HSE06 with spin–orbit coupling predicts that AgCdInS₃ in Cm, #8 has an intrinsic carrier density at 900 K of 2e+16 cm⁻³.